indium gallium zinc oxide (InGaZnO4) [P2/m, No. 10], point defect Ga_i, chemically ordered cations, lowest-energy relaxed structure in each charge state
functional: r2SCAN meta-GGA
remark: the same atoms are lower as another defect; not checked against measurements
lowest principal elastic dipole moment at charge +1 and E_F = E_v (positive sign: defect expands the lattice): 18.5 eV
median eigenvalue of P_ij for q = +1 and E_F = E_v (positive = lattice expansion): 19.8 eV
most positive principal value of the elastic dipole tensor for charge state +1, Fermi level pinned at the VBM (positive for an expansive defect): 37.6 eV

4H-SiC [P63mc], Mo on Si's site, in its lowest form at each charge
functional: DD-r²SCAN
remark: not checked against measurements
lowest principal elastic dipole moment at charge +2 and E_F = E_v (positive sign: defect expands the lattice): 0.6 eV
median eigenvalue of P_ij for q = +2 and E_F = E_v (positive = lattice expansion): 11.1 eV
most positive principal value of the elastic dipole tensor for charge state +2, Fermi level pinned at the VBM (positive for an expansive defect): 11.1 eV

monoclinic HfO2, H_i–v_Hf pair, lowest formation energy configuration for each q
functional: r2SCAN meta-GGA
remark: not checked against measurements
lowest principal elastic dipole moment at charge -3 and E_F = E_v (positive sign: defect expands the lattice): 1.8 eV
median eigenvalue of P_ij for q = -3 and E_F = E_v (positive = lattice expansion): 4.9 eV
most positive principal value of the elastic dipole tensor for charge state -3, Fermi level pinned at the VBM (positive for an expansive defect): 16.6 eV

Si, Cu_i–Al_Si pair, lowest formation energy configuration for each q
functional: HSE06 hybrid DFT
algebraically smallest eigenvalue of P_ij, the elastic dipole tensor, in the 0 charge state (positive if the crystal expands): 5.5 eV
middle principal value of the elastic dipole tensor P_ij at q = 0 (positive = expands the crystal): 5.5 eV
largest principal value of the elastic dipole tensor in charge state 0 (positive for lattice expansion): 7.9 eV

aluminum nitride (AlN), point defect N_i, lowest formation energy configuration for each q
functional: DD-r²SCAN
remark: not checked against measurements
lowest principal elastic dipole moment at charge -1 and E_F = E_v (positive sign: defect expands the lattice): 5.6 eV
median eigenvalue of P_ij for q = -1 and E_F = E_v (positive = lattice expansion): 13.2 eV
most positive principal value of the elastic dipole tensor for charge state -1, Fermi level pinned at the VBM (positive for an expansive defect): 24.3 eV

gallium nitride (GaN), F_i–P_N pair, lowest formation energy configuration for each q
functional: r2SCAN meta-GGA
remark: not checked against measurements
lowest principal elastic dipole moment at charge +3 and E_F = E_v (positive sign: defect expands the lattice): 19.4 eV
median eigenvalue of P_ij for q = +3 and E_F = E_v (positive = lattice expansion): 33.9 eV
most positive principal value of the elastic dipole tensor for charge state +3, Fermi level pinned at the VBM (positive for an expansive defect): 46.0 eV

α-Al2O3, point defect C_O, lowest formation energy configuration for each q
functional: HSE06 hybrid DFT
remark: the supercell may bias an open shell's anisotropy; not checked against measurements
lowest principal elastic dipole moment at charge -1 and E_F = E_v (positive sign: defect expands the lattice): 3.1 eV
median eigenvalue of P_ij for q = -1 and E_F = E_v (positive = lattice expansion): 15.0 eV
most positive principal value of the elastic dipole tensor for charge state -1, Fermi level pinned at the VBM (positive for an expansive defect): 16.0 eV

monoclinic ZrO2 [P2_1/c, No. 14], point defect As_O, lowest formation energy configuration for each q
functional: HSE06 hybrid DFT
remark: not checked against measurements
lowest principal elastic dipole moment at charge -1 and E_F = E_v (positive sign: defect expands the lattice): -3.0 eV
median eigenvalue of P_ij for q = -1 and E_F = E_v (positive = lattice expansion): 12.8 eV
most positive principal value of the elastic dipole tensor for charge state -1, Fermi level pinned at the VBM (positive for an expansive defect): 29.1 eV